[rev-vdW-DF2] dissociation of adsorbed SiHOC(CH3)(CHC(CH3)(O)) into acac* and SiH* on Rh(211), acac: acetylacetonate: transition-state O–Si bond length for the bond being broken = 2.19 Å, ν_imag of the transition state (magnitude, slab frozen) = 144 1/cm, transition-state net Bader charge of the adsorbate = 0.15 e, ΔE_ZPE‡ for the forward reaction = 0.03 eV
[rev-vdW-DF2] SiOH* → OH* + Si* on Ru(10-11): transition-state O–Si bond length for the bond being broken = 2.15 Å, ν_imag of the transition state (magnitude, slab frozen) = 186 1/cm, transition-state net Bader charge of the adsorbate = 0.05 e, ΔE_ZPE‡ for the forward reaction = -0.02 eV
[rev-vdW-DF2] OSiO_ads → SiO_ads + O_ads on silicon-terminated CoSi2(111): transition-state O–Si bond length for the bond being broken = 2.62 Å, ν_imag of the transition state (magnitude, slab frozen) = 79 1/cm, transition-state net Bader charge of the adsorbate = -1.81 e, ΔE_ZPE‡ for the forward reaction = -0.05 eV
[rev-vdW-DF2] fragmentation of adsorbed SiClOCH3 into CH3O and SiCl adspecies on Si-terminated NbSi2(10-12) (remark: the barrier may be too low, as DFT didn't follow the whole path): transition-state O–Si bond length for the bond being broken = 2.09 Å, ν_imag of the transition state (magnitude, slab frozen) = 56 1/cm, transition-state net Bader charge of the adsorbate = -0.74 e, ΔE_ZPE‡ for the forward reaction = -0.03 eV
[rev-vdW-DF2] SiHOCH(CH3)2(ads) → CH3CH(CH3)O(ads) + SiH(ads) on C49-TiSi2(021) (Si termination, a < c < b): transition-state O–Si bond length for the bond being broken = 2.23 Å, ν_imag of the transition state (magnitude, slab frozen) = 160 1/cm, transition-state net Bader charge of the adsorbate = -0.63 e, ΔE_ZPE‡ for the forward reaction = -0.04 eV
[rev-vdW-DF2] fragmentation of adsorbed SiClOH into OH and SiCl adspecies on Si-terminated Mo3Si(110): transition-state O–Si bond length for the bond being broken = 2.27 Å, ν_imag of the transition state (magnitude, slab frozen) = 106 1/cm, transition-state net Bader charge of the adsorbate = -0.80 e, ΔE_ZPE‡ for the forward reaction = -0.03 eV
[rev-vdW-DF2] surface reaction SiH3OH_ads → SiH3_ads + OH_ads over W(110) (remark: it probably has a faster way to split): transition-state O–Si bond length for the bond being broken = 2.40 Å, ν_imag of the transition state (magnitude, slab frozen) = 214 1/cm, transition-state net Bader charge of the adsorbate = -0.91 e, ΔE_ZPE‡ for the forward reaction = -0.01 eV
[rev-vdW-DF2] the reaction SiIOC(CH3)(CHC(CH3)(O))* → acac* + SiI* on Si-terminated NiSi2(111), acac: acetylacetonate: transition-state O–Si bond length for the bond being broken = 2.25 Å, ν_imag of the transition state (magnitude, slab frozen) = 129 1/cm, transition-state net Bader charge of the adsorbate = -1.13 e, ΔE_ZPE‡ for the forward reaction = -0.06 eV